amorphous HfO2 surface with F at an areal density of 6.7 atoms/nm², C atom (bonded to H and 2 C; one of 5 alike) of intact adsorbed aniline, θ = 0.84 nm⁻² | r2SCAN ΔSCF on r2SCAN+rVV10 geometries (remark: not checked against measurements; one small patch, and a learned potential made the glass; the surface is metastable, as it has a lower form) | core-level C 1s binding-energy shift (relative to C bonded to H and 2 C in gaseous aniline, a mean over 5 such atoms) 0.82 eV | initial-state part of the C 1s shift (relative to C bonded to H and 2 C in gaseous aniline, a mean over 5 such atoms) 1.82 eV | final-state (screening) part of the C 1s shift (relative to C bonded to H and 2 C in gaseous aniline, a mean over 5 such atoms) -1.00 eV
α-cristobalite SiO2(101), 4.9 Si-H nm⁻², C atom (in C5H9O2; bonded to 3 H and C; one of 2 alike) of reacted acetylacetone (enol) (turned into C5H9O2 (with H from the slab, on Si)), θ = 0.61 nm⁻² | r2SCAN ΔSCF on r2SCAN+rVV10 geometries (remark: not checked against measurements; other products may be lower) | core-level C 1s binding-energy shift (relative to C bonded to 3 H and C in gaseous Hacac, a mean over 2 such atoms) -1.02 eV | initial-state part of the C 1s shift (relative to C bonded to 3 H and C in gaseous Hacac, a mean over 2 such atoms) -0.26 eV | final-state (screening) part of the C 1s shift (relative to C bonded to 3 H and C in gaseous Hacac, a mean over 2 such atoms) -0.76 eV